{"formula": "CuCaF₅", "sg": "C2/c", "xc": "SOGGA11", "remark": "not the ground state; doubtful: the moment doesn't fit the electron count, so bands are partly filled on this k-mesh", "maximum spin magnetic moment on a single atom [μB]": 0.660}
{"formula": "W₂VGeSi₅", "sg": "I4mm", "case": "(110) surface plane, 4.5 Å thick film", "xc": "HSE06 hybrid DFT", "computed electronic band gap [eV]": 0.0}
{"formula": "PdTi₂Si₂", "sg": "P4/mbm", "case": "(100) surface plane, 6.2 Å thick film", "xc": "HSE06 hybrid DFT", "N(E) within ~0.2 eV of E_F [states/eV per atom]": 0.369}
{"formula": "RbPO2H2", "sg": "Pnma", "case": "Cs substituting for Rb, 25% Cs", "xc": "B1WC", "computed maximum gap around the Fermi energy [eV]": 6.571, "computed energy gap between occupied and unoccupied states [eV]": 6.571}
{"formula": "InZnPS", "sg": "Cm", "xc": "HSE06 hybrid DFT", "unit cell dimension a [angstrom]": 4.042, "lattice parameter c [angstrom]": 19.58, "volumetric mass density [g cm⁻³]": 4.374, "mean nearest-neighbor separation [angstrom]": 2.414, "mean bond length at the Zn site for 4-fold coordination [angstrom]": 2.432}
{"formula": "Ga₂CdZnCu₂S₆", "sg": "P1", "xc": "r2SCAN+D4", "directionally averaged hole effective mass (harmonic mean) [m_0]": 0.491, "CuCdGaS₃–CuZnGaS₃ mixing energy (Cm endmembers as reference) [meV/atom]": -1.848}
{"formula": "AlPSiS", "sg": "P3m1", "xc": "PBEsol+D3(BJ)", "computed electronic band gap [eV]": 1.1}
{"formula": "Al₄NP₃", "sg": "Amm2", "case": "Ga_Al center (next to 4 P), site fraction 1/24", "xc": "BLYP", "remark": "doubtful: it includes the strain energy of another functional's geometry", "substitution energy E_sub [eV]": 0.9}
{"formula": "Hf4Ti2Al3C3", "sg": "C2/c", "case": "neutral C vacancy (site 1 of 2), 24-atom cell", "xc": "DFT (PBEsol)", "N(E) within ~0.4 eV of E_F [states/eV per atom]": 0.469}
{"formula": "LaPtGe3", "sg": "P2/m", "case": "(100) surface, 17.0 Å film", "xc": "HISS", "N(E) within ~0.2 eV of E_F [states/eV per atom]": 0.271}
{"formula": "SnCs₂BrI₃", "sg": "Immm", "case": "(100) surface plane, 11.5 Å thick film", "xc": "HSE06 hybrid DFT", "remark": "doubtful: the k-mesh, or the interpolation on it, may be too coarse", "surface formation energy [J m⁻²]": 0.1}
{"formula": "In₂CuNi₂", "case": "film, in (112̄0) orientation,, slab thickness of about 8 Å, indexed in the ordered cell, In atoms nearest the surface replaced with Sn", "xc": "HSE06 hybrid DFT", "WF [eV]": 4.5}
{"formula": "Mn₅VNb₄", "sg": "P4/mmm", "case": "(110) surface plane, 6.3 Å thick film", "xc": "r2SCAN meta-GGA", "remark": "doubtful", "N(E) within ~0.2 eV of E_F [states/eV per atom]": 0.695, "near-E_F spin polarization [%]": -11.86, "maximum spin magnetic moment on a single atom [μB]": 3.199}
{"formula": "Ga₂IrTi₅", "sg": "I4/mmm", "case": "Al_Ga center, Al doping level: 12.5%", "xc": "r2SCAN meta-GGA", "N(E) within ~0.4 eV of E_F [states/eV per atom]": 0.774}
{"formula": "CdZnAg₄Ge₂Se₆Te₂", "sg": "Pm", "xc": "PET-OMAD-S (machine-learned potential)", "mean atomic volume [Å^3/atom]": 26}
{"formula": "VSiC₂", "sg": "P3m1", "xc": "HSE06 hybrid DFT", "N(E) within ~0.4 eV of E_F [states/eV per atom]": 0.213}
{"formula": "SrB₄O₇", "sg": "Pmn2₁", "case": "F_O center (site 3 of 4), site fraction 1/28", "xc": "r2SCAN+D3(BJ)-ATM", "remark": "doubtful: it includes the strain energy of another functional's geometry", "substitution energy E_sub [eV]": 4.0}
{"formula": "Mg₂BeSeS₂", "sg": "Cm", "xc": "HSE06 hybrid DFT", "volumetric mass density [g cm⁻³]": 2.663, "mean nearest-neighbor separation [angstrom]": 2.287, "unit cell dimension a [angstrom]": 20.41, "b lattice parameter [angstrom]": 3.874, "lattice parameter c [angstrom]": 6.702, "conventional unit cell angle β [°]": 109.2}
{"formula": "SnIn₃Au₂", "sg": "P4̄m2", "xc": "r2SCAN meta-GGA", "N(E) within ~0.4 eV of E_F [states/eV per atom]": 0.329}
{"formula": "B1 MgO", "case": "Hf_Mg center, site fraction 1/27", "xc": "DFT (PBEsol)", "remark": "doubtful: the moment doesn't fit the electron count, so bands are partly filled on this k-mesh", "cell spin magnetic moment [μB]": 1.333, "maximum spin magnetic moment on a single atom [μB]": 0.496}
{"formula": "SnGa₄Zn₃Ca₂", "sg": "P4̄m2", "case": "V_Ga× center (site 2 of 3), 30-atom supercell", "xc": "AM05", "N(E) within ~0.4 eV of E_F [states/eV per atom]": 0.302}
{"formula": "RuYb₂H₆", "sg": "Fm3̄m", "case": "V_Yb× center, 36-atom supercell", "xc": "DFT (PBEsol)", "remark": "4f levels left out; 4f moments left out", "cell spin magnetic moment [μB]": 2, "maximum spin magnetic moment on a single atom [μB]": 0.383}
{"formula": "CaLaPt4", "sg": "F-43m", "case": "neutral Pt vacancy, 24-atom cell", "xc": "MS1", "N(E) within ~0.4 eV of E_F [states/eV per atom]": 0.582}
{"formula": "In₂ZnGeO₆", "sg": "R3", "case": "Cd_In center (site 1 of 2), site fraction 1/8", "xc": "TM", "cell spin magnetic moment [μB]": 1, "maximum spin magnetic moment on a single atom [μB]": 0.099}
{"formula": "MgHfZr6", "sg": "P4/mmm", "case": "neutral Mg-on-Zr antisite (next to 4 Hf and 8 Zr), 32-atom cell", "xc": "HSE06 hybrid DFT", "N(E) within ~0.4 eV of E_F [states/eV per atom]": 0.925}
{"formula": "RbSbS₂", "sg": "P1̄", "case": "(001) surface plane, 11.5 Å thick film", "xc": "HSE06 hybrid DFT", "surface formation energy [J m⁻²]": 0.1}
{"formula": "Ga2SiS", "sg": "I-42d", "case": "(110) surface, 5.9 Å film", "xc": "MACE-MPA-0 (machine-learned potential)", "surface formation energy [J m⁻²]": 0.6}
{"formula": "Hf5Fe4Zn", "sg": "P4/mmm", "xc": "vdW-DF3-opt1", "remark": "doubtful", "N(E) within ~0.2 eV of E_F [states/eV per atom]": 0.461}
{"formula": "Pt7Ni4", "sg": "P-1", "case": "(100) surface, 4.5 Å film", "xc": "PBEsol+SOC", "WF [eV]": 5.5}
{"formula": "MgCa₅", "sg": "P6̄m2", "case": "(112̄0) surface plane, 3.8 Å thick film", "xc": "AM05", "N(E) within ~0.2 eV of E_F [states/eV per atom]": 1.180}
{"formula": "GaB₂NAs₂", "sg": "P3m1", "xc": "r2SCAN meta-GGA", "unit cell dimension a [angstrom]": 3.326, "lattice parameter c [angstrom]": 8.198}
{"formula": "Ti₅Zr₅Ge₆", "sg": "Amm2", "case": "Al_Ge center (site 1 of 4), site fraction 1/12", "xc": "BEEF-vdW", "N(E) within ~0.4 eV of E_F [states/eV per atom]": 0.664}